DFT results

Mg3La4Co2 (P2/m), neutral Mg vacancy (VMg) (10-fold site), calculated in a cell of 36 atoms by r2SCAN → mean outward relaxation of the nearest neighbours around the defect 0.969 Å, max. displacement of host atoms 1.170 Å
Sc2InAlN4 (P4/mmm), neutral Sc on the Al site (ScAl), calculated in a cell of 32 atoms by r2SCAN → mean outward relaxation of the nearest neighbours around the defect 0.077 Å, max. displacement of host atoms 0.110 Å
Hf3TiSe8 (P-3m1), neutral Se vacancy (VSe) (site 3 of 4), calculated in a cell of 36 atoms by r²SCAN+D3(BJ) → mean outward relaxation of the nearest neighbours around the defect 0.371 Å, max. displacement of host atoms 0.398 Å
La2RuAgC (P4/mmm), neutral La on the Ru site (LaRu), calculated in a cell of 30 atoms by r2SCAN → mean outward relaxation of the nearest neighbours around the defect 0.340 Å, max. displacement of host atoms 0.340 Å
W3MoS6Se2 (P-6m2), neutral Se vacancy, 36-atom cell by r²SCAN+rVV10 → mean outward relaxation of the nearest neighbours around the defect -0.070 Å, max. displacement of host atoms 0.076 Å
BaCaZnTe3 (Cmcm), neutral Te vacancy (VTe) (6-fold site), calculated in a cell of 36 atoms by HSE06 → mean outward relaxation of the nearest neighbours around the defect -0.145 Å, max. displacement of host atoms 0.926 Å
Nb2RuIr9 (P4/mmm), neutral Ru on the Nb site (RuNb), calculated in a cell of 48 atoms by r2SCAN → mean outward relaxation of the nearest neighbours around the defect -0.018 Å, max. displacement of host atoms 0.036 Å
MgZn6S6Se (R3m), neutral Zn vacancy (VZn) (site 6 of 6), calculated in a cell of 42 atoms by r2SCAN → mean outward relaxation of the nearest neighbours around the defect 0.021 Å, max. displacement of host atoms 0.106 Å